First-principles data

r2SCAN+rVV10 gives the reaction NH2* + HCOOH → O2CH* + NH3 on a-Si₃N₄ with 4.3 NH₂/nm² and 4.3 NH/nm² (cell footprint 1.16 nm²) (remark: this method missed its lab check on barriers; its edge-sharing tetrahedra may be unusually reactive; one patch of a glass that a learned potential made; the slab has a lower form) a reaction barrier from the adsorbed state of 0.91 eV and a TS energy relative to separated reactants of -0.11 eV. HSE06-D3(BJ)//r2SCAN+rVV10 predicts that the reaction BuPO3H2 → O2P(OH)Bu* + H* (by O-H scission; BuPO3H2 = butylphosphonic acid) on hydroxylated monoclinic ZrO2(-111), with 4.5 bridging OH per nm² (1.33 nm² cell) (remark: r2SCAN+rVV10 missed its lab check on barriers; a lower path may exist; includes a rearrangement of the surface) has a reaction barrier from the adsorbed state of 0.00 eV.